First-principles data

a-HfO2 (6.7 OH/nm²), reaction O-H* + HfCp(NMe2)3 → O-Hf(C5H5)(NMe2)2* + HNMe2 (HfCp(NMe2)3 = (cyclopentadienyl)tris(dimethylamido)hafnium) at a full inhibitor layer of ethanethiol (bound by EtSH + OH* → C2H5S* + H2O; 3.3 per nm²), less one molecule per cell,, 1.19 nm² cell; r2SCAN+rVV10 (remark: one patch of a glass that a learned potential made); transition-state Bader charge of the reacting O atom -1.33 e; transition-state Bader charge of the reacting H atom 0.56 e; transition-state Bader charge of the reacting Hf atom 2.42 e; transition-state Bader charge of the reacting N atom -1.24 e
a-SiO2 (4.1 OH/nm²), reaction O-[C3H9Si]* + MoCl5 → O-MoCl4* + [C3H9Si]Cl at a full inhibitor layer of (dimethylamino)trimethylsilane (bound by SiMe3(NMe2) + H* → SiC3H9* + C2H7N; 2.8 per nm²), 1.45 nm² cell; r2SCAN+rVV10 (remark: one patch of a glass that a learned potential made; the slab has a lower form); transition-state Bader charge of the reacting O atom -1.39 e; transition-state Bader charge of the reacting Si atom 2.85 e; transition-state Bader charge of the reacting Mo atom 2.25 e; transition-state Bader charge of the reacting Cl atom -0.50 e